DFT results

Formula & Symmetry & Theory & Remark & Bulk over shear modulus & Longitudinal sound speed [km/s] & Transverse sound speed [km/s] & Mean sound speed [km/s] & Debye temperature [K] & Minimum lattice thermal conductivity [W/(m K)] \\
\hline
C$_{12}$H$_{26}$Cl$_{2}$N$_{2}$O$_{2}$ & P-1, No. 2 & r2SCAN+rVV10 & - & 2.15 & 4.24 & 2.27 & 2.54 & 376 & 1.2 \\
O$_{12}$SrTi$_{4}$Zn$_{3}$ & Im-3, No. 204 & r2SCAN meta-GGA & - & 1.88 & 8.39 & 4.68 & 5.21 & 710 & 2.1 \\
AuMn$_{2}$N & P2$_{1}$/m, No. 11 & r2SCAN meta-GGA & metallic, and in good metals electrons carry most of the heat & 2.68 & 4.33 & 2.16 & 2.42 & 307 & 0.87 \\
melilite-type distrontium zinc disilicate & - & r2SCAN meta-GGA & - & 2.07 & 6.26 & 3.39 & 3.79 & 470 & 1.3 \\